Computed values

Task: estimate the r2SCAN result for an N vacancy near the interface of SiO₂ on polar GaN surfaces (3.9 Å into the GaN from interface 1, the Ga face, (0001), of GaN against SiO2, at a site bonded to 4 Ga) (remark: one site in one model; the same calculation in HSE06 missed its lab check).
Answer: U_eff = E(q+1) + E(q−1) − 2E(q) at q = +1 2.27 eV and U_eff = E(q+1) + E(q−1) − 2E(q) at q = 0 0.13 eV

Task: estimate the ωB97M-V//ωB97X-D3(BJ) result for the gas-phase dissociative ionization e⁻ + PCl2(OiPr) → PCl2 + OiPr⁺ (rearranged) + 2 e⁻ (remark: not checked against measurements).
Answer: thermochemical onset at 0 K 9.42 eV

Task: estimate the RPBE//r2SCAN+rVV10 result for the etch step (*O)3SiF + H2O(g) → (*O)2SiF(OH) + *OH (H2O breaking the Si-O back bond) on amorphous SiO₂ terminated with free OH groups at 1.4 per nm² (at the Si that starts bonded to F at 1.58, O at 1.62, O at 1.64 and O at 1.66 Å, whose 1.66 Å bond breaks, 1.45 nm² cell) (remark: not checked against measurements; one patch of a glass that a learned potential made; one site of one small amorphous model; the surface is metastable, as it has a lower form).
Answer: initial-state adsorption energy E_ad (negative for binding) -0.06 eV, product energy relative to the separated reactants -1.02 eV and energy change on forming the product from the separated reactants at the most favourable site identified -1.02 eV

Q: What does LAK on r2SCAN geometries give for an O atom (neighbours Ga at 1.83 Å (which has 3 O), Zn at 2.17 Å (4 O), In at 2.21 Å (5 O), In at 2.22 Å (6 O); 3.08 Å from the defect) at an O vacancy (charge +1; the missing O was bonded to 1 In, 1 Ga and 2 Zn; nearest metals Ga at 1.7 Å, Zn at 2.1 Å, Zn at 2.2 Å, In at 2.4 Å and Zn at 3.5 Å) in amorphous indium gallium zinc oxide with an atomic ratio of In:Ga:Zn = 4:2:3 (remark: not checked against measurements; a learned potential made the glass; this form is never the stable one in HSE06)?
A: The isotropic hyperfine interaction constant of the ¹⁷O nucleus is -32.2 MHz, the principal ¹⁷O HFCC (smallest in magnitude) is -21.0 MHz, the principal ¹⁷O hyperfine coupling constant of intermediate magnitude is -21.2 MHz and the ¹⁷O hyperfine coupling A_zz (largest-magnitude principal value) is -54.4 MHz.

Task: estimate the B2GP-PLYP-D3(BJ)//ωB97X-D3(BJ) result for the gas-phase dissociative electron attachment e⁻ + SiCpF2 → SiCpF⁻ (rearranged) + F (remark: not checked against measurements).
Answer: thermochemical onset at 0 K 4.23 eV

Task: estimate the r2SCAN result for an O atom (bonded to 1 In, 1 Ga and 1 Zn; 3.04 Å from the defect) at an O vacancy holding two H (charge +2; as one H on metal and a hydroxyl; the missing O was bonded to 1 In, 1 Ga and 1 Zn; nearest metals Ga at 1.8 Å, Zn at 2.1 Å, In at 2.1 Å, Ga at 3.0 Å and Zn at 3.6 Å) in amorphous In-Ga-Zn oxide (In:Ga:Zn = 2:1:1) (remark: not checked against measurements; a learned potential made the glass; includes a lasting rearrangement of the glass; without the cell's charged background, about 0.2 eV higher per unit of positive charge; with the core hole its sign may differ).
Answer: O 1s XPS binding energy shift (initial-state approximation) referenced to the mean of all O sites in the defect-free film 0.08 eV and O 1s binding energy shift without final-state effects, relative to the same atom in the absence of the defect 0.29 eV

Task: estimate the r2SCAN result for a substitutional W impurity at the Hf site (WHf) in ordered Hf₀.₅Zr₀.₅O₂ [Pc, No. 7] (an ordered alloy, in its lowest form at each charge) (remark: the supercell may bias an open shell's anisotropy; not checked against measurements).
Answer: minimum principal component of the elastic dipole tensor, charge state +1, Fermi level at the valence band maximum (positive for expansion) -8.0 eV, P_2 (principal elastic dipole components ordered P_1 ≤ P_2 ≤ P_3, positive = expansive), q = +1, E_F = E_VBM -6.2 eV and maximum principal elastic dipole, charge +1, E_F − E_VBM = 0 (positive for expansion) -3.0 eV

Q: What does LAK on r2SCAN geometries give for an O atom (neighbours Ga at 1.84 Å (which has 3 O), Zn at 1.89 Å (4 O), Ga at 1.91 Å (4 O); 2.87 Å from the defect) at an O vacancy (charge +1; the missing O was bonded to 2 Ga and 1 Zn; nearest metals Ga at 1.6 Å, Ga at 1.8 Å, Zn at 2.0 Å, Zn at 3.1 Å and Ga at 3.7 Å) in amorphous InGaZnO4 of low density (5.24 g/cm³) (remark: a learned potential made the glass; this form is never the stable one in HSE06)?
A: The site-projected s spin magnetisation (PAW sphere) is 0.006 electrons and the p spin population ρ_p inside the atom's PAW sphere is 0.058 electrons.

Q: What does r2SCAN+rVV10 give for yttrium-doped tetragonal Hf₀.₅Zr₀.₅O₂ (space group P42/nmc) with Y on 6.25% of its cation sites and compensating vacancies on 1.56% of its O sites (clamped to the polar phase's (001) plane at -2% biaxial strain, in its own lowest orientation, one quasi-random Hf15Zr15Y2O63 cell)?
A: The Z*(Y), mean is 3.99 e, the Z*(Hf), mean is 5.29 e, the Z*(Zr), mean is 5.41 e and the Z*(O), mean is -2.67 e.

Q: What does LAK + Landauer transport give for substitutional S on the Al site at the Σ7(321)[-111] symmetric tilt grain boundary in CsCl-type NiAl (3.26 solute atoms per nm²) (remark: the same calculation in r2SCAN missed its lab check on pure metals' clean boundaries; the solute changed the boundary's structure; may not be converged)?
A: The solute-induced increase in specific grain boundary resistance is -0.013 fΩ m², the areal resistance is 0.777 fΩ m², the mean electron reflection probability is 44.8 % and the area-normalized Landauer conductance is 0.5761 ×10¹⁵ S/m².

Q: What does ωB97M-V//ωB97X-D3(BJ) give for the gas-phase dissociation Ti(SiH3)Cl3⁺ (rearranged) → Ti(SiH3)Cl2⁺ (rearranged) + Cl (remark: not checked against measurements; unsure, as CCSD(T) disagrees)?
A: The 0 K dissociation energy is 4.08 eV.

Q: What does scalar-relativistic r2SCAN give for the beryllium–tin neutral-atom pair in isolation (lowest electronic state found, classical scattering by the repulsive part of the potential, Be striking Sn at rest, by laboratory energy) (remark: not checked against measurements)?
A: The nuclear stopping cross section at 108 eV is 35.0 eV Å², the nuclear stopping cross section at 323 eV is 57.3 eV Å², the nuclear stopping cross section at 1076 eV is 83.5 eV Å² and the nuclear stopping cross section at 3228 eV is 104 eV Å².

Q: What does ωB97M-V//ωB97X-D3(BJ) give for the gas-phase ion-pair formation e⁻ + SiMe3(dmae) → SiMe2(dmae)⁺ + CH3⁻ + e⁻ (dmae: 2-dimethylaminoethoxo) (remark: not checked against measurements)?
A: The thermochemical onset at 0 K is 7.66 eV.

Task: estimate the CCSD(T)//ωB97X-D3(BJ) result for dissociative electron ionisation of an isolated MoI₅ molecule into MoI₄⁺, atomic iodine and 2 outgoing electrons (remark: not checked against measurements; some of this molecule's thresholds have a large triples correction).
Answer: thermochemical onset at 0 K 8.48 eV

Q: What does RPBE//rev-vdW-DF2 give for the reaction Sc(Me-amd)3(g) + 3 Al(C2H5)3(g) → Al3Sc(s) + 3 CH3CHNCH3(g) + 9 C2H4(g) + 3 HCN(g) + 6 H2(g) (Me-amd: N,N'-dimethylacetamidinate) (remark: this method missed its lab check, putting depositions too far uphill)?
A: The electronic energy of reaction is 13.33 eV, the Gibbs free energy of reaction at 200 °C and 1 bar partial pressure of each gas is 0.43 eV, the Gibbs free energy of reaction at 300 °C and 1 bar partial pressure of each gas is -1.84 eV and the Gibbs free energy of reaction at 400 °C and 1 bar partial pressure of each gas is -4.09 eV.

Q: What does r2SCAN+rVV10 give for an individual Ti atom on an uncovered TiN(100) substrate (remark: the program warned about an electronic state)?
A: The shortest distance to an N atom at the transition state of the lowest-barrier hop is 1.91 angstrom, the transition-state height above the clean surface's topmost atom, for the lowest-barrier hop is 1.74 angstrom, the QTAIM (Bader) charge at the saddle point of the lowest-barrier hop is 0.57 e and the abs(m_s) of the adatom from Hirshfeld partitioning, saddle point of the lowest-barrier hop is 0.77 Bohr magnetons.

Q: What does scalar-relativistic Hartree-Fock give for the lithium–lead neutral-atom pair in isolation (lowest electronic state found, relative to the separate atoms) (remark: not checked against measurements)?
A: The interaction potential at an internuclear distance of 0.4 Å is 799.3 eV, the interaction potential at an internuclear distance of 0.45 Å is 580.0 eV, the interaction potential at an internuclear distance of 0.5 Å is 431.8 eV and the interaction potential at an internuclear distance of 0.6 Å is 255.8 eV.

Task: estimate the RPBE ΔSCF on r2SCAN+rVV10 geometries result for a surface Al atom (bonded to 6 Al, and to 2 O of the adsorbate; 0.2 Å above the adsorbate-free surface's top heavy atom) beside reacted O3 (split into 3 × O (on Al)) on bare Al(111) surface (coverage 0.91 per nm²) (remark: its lab check passed, but had no case like this; other products may be lower).
Answer: Al 2p3/2 BE (vs. E_F, one-point calibration to experiment) 73.56 eV and aluminum 2p3/2 core-electron binding energy shift (ΔCEBE) from the same level in the substrate 0.92 eV

Task: estimate the LAK on r2SCAN geometries result for an O atom (of a hydroxyl; neighbours Ga at 1.94 Å (which has 5 O), Zn at 2.00 Å (4 O); H at 0.969 Å; 0.97 Å from the defect) at interstitial H (charge -1; as a hydroxyl; nearest metals Ga at 2.4 Å, Zn at 2.5 Å, In at 3.1 Å, Ga at 3.4 Å and Zn at 3.7 Å) in amorphous indium gallium zinc oxide with an atomic ratio of In:Ga:Zn = 1:3:2 (remark: such values missed their lab check; a learned potential made the glass; it may ionize in a larger cell; metals trap two of the electrons, and in HSE06 such forms are almost never as stable as charge +1; the sign means little, as η is near 1).
Answer: ¹⁷O quadrupole coupling constant (C_Q) -7.31 MHz and η_Q 0.90

Task: estimate the rev-vdW-DF2 result for the reaction of adsorbed NH₂ with adsorbed O to form adsorbed NH and adsorbed OH on the Si-terminated (10-12) facet of NbSi₂ (remark: not checked against measurements; the surface itself rearranges).
Answer: energy change of the surface reaction, each species adsorbed on its own 0.45 eV

Task: estimate the scalar-relativistic MP2 result for the copper–indium neutral-atom pair in isolation (lowest electronic state found, head-on collision, by centre-of-mass energy) (remark: not checked against measurements).
Answer: closest-approach distance at 1 eV 1.864 angstrom, closest-approach distance at 3 eV 1.765 angstrom, closest-approach distance at 10 eV 1.580 angstrom, closest-approach distance at 30 eV 1.359 angstrom and closest-approach distance at 300 eV 0.862 angstrom

Task: estimate the B3LYP-D4/C-PCM result for the intermediate in the aqueous cleavage of the Si-F bond of Si(SiH3)3-F (a cluster model of silicon after a halogen's etch) by water (helped by HF) (3 further explicit waters, etchant at 1 mol/L, associative path; at this point: adduct).
Answer: Si–F distance to the leaving group 1.750 angstrom, Si–O bond distance (new bond) 2.345 angstrom and angle of the new bond relative to the bond to the leaving group 179 deg

Task: estimate the HSE06 on r2SCAN+rVV10 geometries result for a parallel bilayer of PtS2 on HfS2 in AbC BcA stacking (sites lettered from the bottom, anions in capitals, strained to a common lattice) (remark: not checked against measurements).
Answer: highest valence-band energy minus the top-side vacuum energy, at 0.27 of the way from the Γ point to the K point -6.885 eV, layer 1 contribution to the VBM (layers counted from the bottom) 24 %, layer 2 contribution to the VBM (layers counted from the bottom) 76 %, E_C(M) − E_vac,top -5.036 eV, CBM weight on layer 1 from the bottom 100 % and CBM weight on layer 2 from the bottom 0.00 %

Task: estimate the HSE06 result for a vacancy–N defect pair (VSi–NSi) in silicon (charge 0, spin 1/2, about Cs symmetry, nucleus: Si with 4 Si at 2.35 to 2.37 Å, 3.82 Å from the atom with the most spin, mean of 2 alike) (remark: the isotropic part lacks core polarization).
Answer: weakest principal silicon-29 hyperfine coupling -24.1 MHz, ²⁹Si hyperfine parameter A_2 (principal values ordered by magnitude) -25.1 MHz and ²⁹Si principal hyperfine coupling constant of largest magnitude -38.5 MHz

Q: What does ωB97X-D3(BJ) give for the gas-phase ligand exchange RhCp(CO)2 + Al(CH3)3 → Rh(CH3)(CO)2 + Al(CH3)2Cp?
A: The Rh–C interatomic distance for the bond that reacts in the first reactant is 2.23 angstrom, the MBO(Rh–C) for the reacting bond in the first reactant is 1.68, the atomic charge of Rh in the first reactant from Hirshfeld population analysis is 0.21 e, the second reactant's reacting Al–C bond length is 1.96 angstrom, the BO_Mayer(Al–C) of the reacting bond in reactant 2 is 1.05 and the Hirshfeld (stockholder) charge of aluminum in the second reactant is 0.59 e.

Q: What does scalar-relativistic CCSD(T) give for an isolated pair of neutral Mg atoms (lowest electronic state found, spin-unrestricted) (remark: unlike r2SCAN's)?
A: The N↑ − N↓ at 2 Å separation is 0.00.

Q: What does r2SCAN give for O at an interstitial site (Oᵢ) in gallium arsenide (in its lowest form at each charge)?
A: The V_rel (q = 0) is 13.3 Å³, the minimum dE_f/dε over defect orientations for biaxial tensile strain in the (001) plane, charge state 0 is -73 meV/%, the (dE_f/dε_∥)_max over orientations, (001) biaxial strain, tension positive, q = 0 is -64 meV/%, the lowest slope of formation energy vs. tensile strain among defect orientations, uniaxial stress along [110], charge 0 is -71 meV/% and the rate of change of the formation energy with uniaxial-stress tensile strain along [110], q = 0, highest value over orientations is 3 meV/%.

Q: What does PBEsol give for wurtzite GaN ((0001) film at +1% biaxial strain, uniform polarization reversal through the layered hexagonal structure) (remark: the same calculation in r2SCAN+rVV10 missed its lab check; real films switch at far lower fields)?
A: The homogeneous-switching coercive field from the path's steepest slope, forward is 41.3 MV/cm and the backward-switching intrinsic E_c, from the steepest gradient of the energy–polarization path is 41.3 MV/cm.

Task: estimate the PBEsol result for erbium-doped tetragonal Hf₀.₅Zr₀.₅O₂ (space group P42/nmc) with Er on 6.25% of its cation sites and compensating vacancies on 1.56% of its O sites (clamped to the polar phase's (111) plane at +2% biaxial strain, in its own lowest orientation, one quasi-random Hf15Zr15Er2O63 cell) (remark: not checked against measurements; the tetragonal cell is distorted, and is tetragonal only on average).
Answer: minimum pseudocubic lattice parameter 5.098 angstrom, intermediate pseudocubic lattice constant 5.118 angstrom and longest pseudocubic lattice parameter 5.213 angstrom

Task: estimate the r2SCAN result for the Cl impurity in a Σ13 [001](510) symmetric tilt boundary of BCC Mo (1.32 solute atoms per nm²) (remark: this method missed its lab check).
Answer: ΔE_seg of the lowest-energy segregation site vs. the most stable bulk Mo site (negative = favourable) -2.56 eV

Task: estimate the PBE0-D3(BJ)//ωB97X-D3(BJ) result for the gas-phase dissociative electron attachment e⁻ + RuBr2(CO)2 → RuBr2(CO)⁻ + CO (remark: not checked against measurements).
Answer: thermochemical onset at 0 K -1.34 eV

Q: What does r2SCAN+rVV10 give for a single Ir adatom at an Co-substituted A-type step of Ir(111), with every second edge atom replaced by Co (remark: this method missed its lab check on barriers; the adatom is metastable, as it's lower once it enters or rearranges the surface; the added element's arrangement is assumed)?
A: The hop barrier on the terrace at the top of the step is 0.344 eV, the ledge diffusion barrier, hopping at the foot of the step is 1.455 eV, the energy barrier for an adatom at the upper step edge to hop down to the lower terrace is 0.854 eV, the Ehrlich–Schwoebel barrier for hopping (step-descent saddle energy minus terrace saddle energy) is 0.135 eV, the energy barrier for an adatom at the upper step edge to descend by exchange with a step-edge atom is 0.179 eV and the ΔE_ES for the exchange mechanism, E_TS(descent) − E_TS(terrace) is -0.541 eV.